First-principles data

Compound; Symmetry; Case; Method; Remark; Result
the aqueous conversion of [Co(C2H7NO)2(H2O)2]³⁺ (octahedral, singlet, ligand bound by 2 alcohol OH and 2 amine N, protonated at coordinated alcohol O ×2) to [Co(C2H7NO)2(H2O)3]³⁺ (octahedral, quintet, ligand bound by 1 alcohol O, 1 alcohol OH and 1 amine N, protonated at amine N and coordinated alcohol O); -; "balanced by liquid water; ligand, in any protonation state: ethanolamine"; ωB97M-V/SMD//B3LYP-D4 with no outer waters; not checked against measurements; standard Gibbs energy change at 25 °C 59.2 kJ/mol
rutile SnO2; -; Ga-Sb pair (Ga_Sn–Sb_Sn), charge +1, spin 1/2, about Cs symmetry, nucleus: Ga with 6 O at 1.96 to 2.16 Å, part of the defect, 2.16 Å from the atom with the most spin; r2SCAN on HSE06 geometries; "the isotropic part lacks core polarization; in a test radical the isotropic part was over 25% off the all-electron value"; "isotropic ⁶⁹Ga hyperfine coupling a -37.5 MHz; axial ⁶⁹Ga hyperfine coupling b (A∥ = a + 2b) 0.73 MHz"
reaction of gaseous BHBr2 with BH3 to give two molecules of BH2Br; -; -; ωB97X-D3(BJ); -; "B-H distance (new bond in the product) 1.19 Å; B-H Mayer bond order (new bond in the product) 0.98; B-Br distance (new bond in the product) 1.89 Å; B-Br Mayer bond order (new bond in the product) 1.34; Hirshfeld charge on the B in the product 0.15 e"
Ni(111) (one adatom); -; reaction Ni(CO)4* → Ni(CO)4(g) at the added Ni atom (originally bonded to 3 Ni), in-plane supercell area: 1.30 nm2; RPBE//r2SCAN+rVV10; "not checked against measurements; a state may be metastable"; desorption energy of the etch product 0.96 eV
conversion of H2O + Si(OH)3(Si(GeH3)3) to Si(OH)4 + SiH(GeH3)3 in water; -; in pure water, 1 M undissociated molecules, continuum solvation only; ωB97M-V/C-PCM//B3LYP-D4; checked against only a few measurements; Gibbs energy of reaction at 25 °C -119.2 kJ/mol
gas-phase reaction ZnMe(Me-amd) → ZnMe + Me-amd; -; Me-amd: N,N'-dimethylacetamidinato; a collision-limit estimate on CCSD(T)//PBE0-D3(BJ); "not checked against measurements; the program warned about an electronic state"; "log10 of an upper bound on the high-pressure rate constant in s⁻¹ (200 °C) -23.5; log10 of an upper bound on the high-pressure rate constant in s⁻¹ (300 °C) -16.1; log10 of an upper bound on the high-pressure rate constant in s⁻¹ (400 °C) -10.9"
MgO; -; Ti-vacancy pair (Ti_Mg–V_O), charge +1, spin 1/2, about C2v symmetry, nucleus: O with 6 Mg at 2.09 to 2.11 Å, 4.67 Å from the atom with the most spin, mean of 2 alike; HSE06; -; "isotropic ¹⁷O hyperfine coupling a 2.37 MHz; axial ¹⁷O hyperfine coupling b (A∥ = a + 2b) 0.20 MHz; quadrupole coupling eQVzz/h of ¹⁷O -0.28 MHz; field-gradient asymmetry η 0.42; net spin on the atom (in its Voronoi cell) -0.002 electrons; net p spin on the atom (in its PAW sphere) -0.001 electrons"
intermediate in the aqueous cleavage of the Si-O bond of SiF-O at a corner of the cube Si8O12, whose other corners bear H (a cluster model of SiO2) by acid hydrolysis with H3O⁺; -; "3 further explicit waters, etchant at 1 mol/L, associative path; at this point: adduct"; ωB97M-V/SMD//B3LYP-D4; -; "Si-O Wiberg bond order (bond to the leaving group) 0.57; intrinsic atomic orbital charge on the central Si 1.95 e; intrinsic atomic orbital charge on the leaving O -0.99 e"
hydroxylated (101) face of α-cristobalite (SiO2) bearing 4.9 Q³ silanols per nm²; -; etch step (*NH)SiF2(CH3) + H2O(g) → *NH2 + SiF2(CH3)(OH)(g) (H2O breaking the last Si-N back bond), lateral cell size: 1.63 nm²; HSE06-D3(BJ)//r2SCAN+rVV10; -; lowest unoccupied level of the slab (after the step, with any gaseous product gone, relative to vacuum) -1.28 eV
hydroxylated monoclinic ZrO2(001), with 7.5 bridging OH per nm²; -; "C atom (in C12H29N3Ta; bonded to 3 H and C; one of 7 alike) of the adsorbed product of the step O-H* + Ta(NtBu)(NEt2)3 → O-Ta(NtBu)(NEt2)2* + HNEt2, coverage 0.93 per nm²"; r2SCAN+rVV10; the product may have lower forms; "bond length C-H 1.09 Å; bond length C-C 1.53 Å; height above the adsorbate-free surface's top heavy atom 3.2 Å"
uncovered (0001) face of ruthenium; -; "band of the symmetric Ru-Al stretch of Al bonded to two C and three Ru (mixed with the motion of the slab's own bonds; one mode per cell) at the reacting site after the step AlMe3 → AlMe2* + Me*, slab model with a cell area of 1.0 nm²"; r2SCAN+rVV10; "not checked against measurements; the product may have lower forms"; infrared intensity (per cell, field normal to the surface) 3.7 km/mol
amorphous In-Ga-O with In:Ga = 1:2; -; "O atom (of a hydroxyl; neighbours Ga at 1.93 Å (which has 5 O), In at 2.41 Å (7 O); H at 0.971 Å; 0.97 Å from the defect) at interstitial H (charge +1; as a hydroxyl; nearest metals Ga at 2.3 Å, In at 2.7 Å, Ga at 3.1 Å, In at 3.3 Å and Ga at 3.3 Å)"; HSE06 ΔSCF on r2SCAN geometries; "a learned potential made the glass; without the cell's charged background, about 0.2 eV higher per unit of positive charge"; core-level O 1s binding-energy shift (relative to its element's mean in the defect-free film) 1.73 eV
amorphous LaAlO3; -; reaction Al-O + H2 → Al-H + H-O of one molecule with one Al-O bond, at one 1.76 Å bond picked for a low transition state, with the attacked Al bonded to 4 O, and the leaving O to 1 Al and 3 La at angles of 84°, 123° and 131° to the bond; r2SCAN+rVV10; "barely checked against measurements; a learned potential made the glass; other bonds change too; probably about 0.2 eV too low, to judge by coupled cluster on molecules; the search is unsure in glasses with a metal; includes the molecule's move from another atom, where it may react more easily; the attacked bond doesn't fully break; a higher saddle may lie on the way"; activation barrier (from the molecule's lowest state beside the bond) 0.85 eV
an O vacancy with added F near the interface of amorphous ZrO2 on amorphous SiO2; -; 0.3 Å into the amorphous ZrO2 from interface 1; HSE06; "one site in one model; not checked against measurements"; binding energy (positive if bound) relative to interstitial F 4.9 Å into the amorphous SiO2 (Fermi level at the CBM of amorphous ZrO2) 0.60 eV
zinc-blende GaP; F-43m; Au on Ga's site, charge -1, spin 1/2, about Cs symmetry, nucleus: Au with 4 P at 2.40 to 2.42 Å, part of the defect, 2.42 Å from the atom with the most spin; PBEsol on HSE06 geometries; "transition-metal guests' couplings missed their lab check; the orbital term is left out, and may be large"; "isotropic ¹⁹⁷Au hyperfine coupling a -17.5 MHz; axial ¹⁹⁷Au hyperfine coupling b (A∥ = a + 2b) 11.6 MHz"
4H-SiC; P63mc, No. 186; Ga-Ga pair (Ga_Si–Ga_Si), 4H polytype, charge -1, spin 1/2, on the hexagonal site of Si and the hexagonal site of Si, about Cs symmetry, nucleus: Si with 4 C at 1.83 to 1.89 Å, 1.83 Å from the atom with the most spin; HSE06; -; "net spin on the atom (in its Voronoi cell) 0.002 electrons; net s spin on the atom (in its PAW sphere) -0.002 electrons; net p spin on the atom (in its PAW sphere) -0.006 electrons; net d spin on the atom (in its PAW sphere) 0.007 electrons"
dissociation of adsorbed W(C6H6) into W* and C6H6* on W(110); -; -; harmonic transition-state theory on RPBE//rev-vdW-DF2; -; log10 of the backward rate constant in s⁻¹ (300 °C, per site at unit coverages) 7.6
fluorinated m-ZrO2(-111), F areal density 18.0 × 10¹⁴ cm⁻²; -; "reaction Zr(dmae)* + 3 F* → Zr vacancy + ZrF3(dmae)(g) (dmae = 2-dimethylaminoethoxide) at a top Zr atom (originally bonded to 6 F; already out on the surface, 6.4 Å from its lattice site), on a reconstructed surface, cell area 1.33 nm²"; r2SCAN+rVV10; "not checked against measurements; the surface has many rebuilt forms, and lower ones may exist; the surface is metastable, as it has a lower form"; desorption energy of the etch product 3.25 eV
AlN(0001) with 75% F coverage relative to the top-layer Al sites; -; "surface Al atom (bonded to 3 N; 2.0 Å below the adsorbate-free surface's top heavy atom) beside reacted ZnEt2 (split into C2H5Zn (on F) and C2H5 (on Al)), adsorption density 1.00 nm⁻²"; PBEsol ΔSCF on r2SCAN+rVV10 geometries; "its lab check passed, but had no case like this; the slab has an unscreened polarization field; the slab's own field lowers the top's lines by roughly 0.55 eV against the substrate's; other products may be lower; less sure, as electrons probably drifted into a level that the hole pulls down"; core-level Al 2p3/2 binding-energy shift (relative to the substrate's own line) 0.79 eV
uncovered (0001) face of cobalt; -; "surface Co atom (bonded to 9 Co, and to S of the adsorbate; 0.1 Å above the adsorbate-free surface's top heavy atom; one of 3 alike) beside reacted SOCl2 (split into S (on Co), O (on Co) and 2 × Cl (on Co)), adsorption density 1.19 nm⁻²"; r2SCAN ΔSCF on r2SCAN+rVV10 geometries; "other products may be lower; about the mean of a spin-split line"; "core-level Co 2p3/2 binding-energy shift (relative to the substrate's own line) -0.13 eV; initial-state part of the Co 2p3/2 shift (relative to the substrate's own line) -0.09 eV; final-state (screening) part of the Co 2p3/2 shift (relative to the substrate's own line) -0.04 eV"
SiH2Cl2 adsorbed on Ni-terminated δ-Ni2Si(100) (axes b < a < c) precovered with 22.9 Ni per nm²; -; 1.05 nm² cell; optB88-vdW//rev-vdW-DF2; "the same calculation in rev-vdW-DF2 missed its lab check on clean surfaces; an adsorbed state may be short-lived; it may split as it lands"; adsorption energy (negative if bound) -1.01 eV
bare (110) face of GaAs; -; "N atom (in C6H14N; bonded to 2 C, and to Ga of the surface) of the adsorbed product of the step SiH3(NiPr2) → SiH3* + NiPr2*, adsorption density 0.74 nm⁻²"; PBEsol ΔSCF on r2SCAN+rVV10 geometries; "its lab check passed, but had no case like this; the product may have lower forms"; core-level N 1s binding energy (from the vacuum level of the adsorbate-free surface, calibrated to one measured line) 401.97 eV
In:CdSe in the wurtzite (P6₃mc) structure at [In] = 4.9×10²⁰ cm⁻³, i.e. 2.78% of the Cd sites; -; periodic impurity array (q = 0), undoped r2SCAN+rVV10 latt. params., w/o SOC; TASK on r2SCAN geometries; not checked against measurements; "spectral weight kept by the unfolded band (at the Fermi surface) 56 %; share of the band on In (at the Fermi surface) 21 %; share of the band on the replaced atom before doping (at the Fermi surface) 1.5 %"
clean Ir(111) single-crystal surface; -; ordered monolayer of the carboxylic acid C13H26O2 (R-COOH → RCOO* + ½ H2, R = dodecyl), packing density 3.93 molecules/nm², 1 per supercell; r2SCAN+rVV10 on rev-vdW-DF2 geometries; "not checked against measurements; a thicker slab probably binds a little more strongly"; reaction energy per molecule (from the uncoated surface and the gas, negative if favourable) -1.89 eV
amorphous In-Zn-O with In:Zn = 2:1; -; "O atom (bonded to 2 In and 2 Zn; 3.27 Å from the defect) at an O vacancy (charge 0; the missing O was bonded to 3 In; nearest metals In at 1.6 Å, In at 2.0 Å, In at 2.4 Å, Zn at 3.1 Å and In at 3.5 Å)"; r2SCAN; "not checked against measurements; a learned potential made the glass; with the core hole its sign may differ"; "initial-state O 1s binding-energy shift (relative to its element's mean in the defect-free film) 0.33 eV; initial-state O 1s binding-energy shift (relative to the same atom without the defect) 0.13 eV"
zinc-blende ZnS; F-43m; interstitial N; HSE06; "a lower state may be missing; this method missed its lab check on levels"; "zero phonon line (electron capture at charge +1) 2.26 eV; relaxation energy (electron capture at charge +1) 0.68 eV; mean phonon energy (electron capture at charge +1) 64 meV; classical barrier to nonradiative capture (electron capture at charge +1) 0.91 eV; emission peak if radiative (electron capture at charge +1) 1.58 eV; emission width at 300 K (electron capture at charge +1) 0.53 eV"
TiBr4 + PH3 → Ti(PH2)Br3 + HBr (gas-phase protonolysis); -; -; PW6B95-D3(BJ)//ωB97X-D3(BJ); the same calculation in ωB97M-V missed its lab check on transition metals' reaction enthalpies; reaction enthalpy at 298 K 117.7 kJ/mol
hydrogenated a-SiC containing 42 atom % H (Si40C44H60 supercell); -; reaction Si-C + CH3OH → Si-OCH3 + H-C of one molecule with one Si-C bond, averaged over 3 representative bonds; r2SCAN+rVV10; "this method missed its lab check on reaction energies; the glass is a bond-switching model"; reaction energy (from the free gas and the empty glass, negative if favourable) 0.94 eV
the reaction CH3NC(CH2)NCH3* → CH3NCNCH3* + CH2* on Si-terminated CoSi2(111) precovered with 5.4 Cl per nm²; -; 1.12 nm² cell; optB88-vdW//rev-vdW-DF2; "the same calculation in rev-vdW-DF2 missed its lab check on clean surfaces' barriers; the surface itself rearranges; the layer rearranges into a lower form than its reference; the layer has a lower arrangement that the search missed; counts from the reactant's rearranged layer; the barrier may be too low, as DFT didn't follow the whole path"; "activation barrier from the adsorbed reactant 1.02 eV; reverse activation barrier from the separately adsorbed products 1.05 eV"
amorphous In-Ga-O with In:Ga = 2:1; -; O atom (bonded to 2 In and 1 Ga at 1.84 to 2.11 Å), defect-free quenched configuration #8; HSE06 on r2SCAN geometries; "such values missed their lab check; a learned potential made the glass"; quadrupole coupling C_Q of ¹⁷O 4.87 MHz
pseudomorphic Si0.5Ge0.5 layer on the Si(001) substrate; -; "Ge atom (bonded to 2 Si at 2.42 to 2.47 Å and 1 Ge at 2.45 Å; 2.1 Å from the defect's centre; 6.4 Å into the Si0.5Ge0.5 from the interface) at a Ge vacancy (charge -1; spin moment 1 μB; 7.8 Å into the Si0.5Ge0.5 from the interface) in a stack"; HSE06 ΔSCF; "atoms' shifts narrowly missed their lab check; one small model of the interface; the mean of any spin-split line"; core-level Ge 2p binding-energy shift (relative to the mean line inside the Si0.5Ge0.5 without the defect) -0.81 eV
a-TiSi2O6; -; one CH4 molecule, static geometry at the minimum-energy site of one simulation cell, centre 3.24 Å from the closest atom of the guest-free glass, closest contact H···O = 2.45 Å; r2SCAN+rVV10; a learned potential made the glass; "harmonic wavenumber of the guest with the glass held still (13th highest mode) 120 cm-1; harmonic wavenumber of the guest with the glass held still (14th highest mode) 90 cm-1"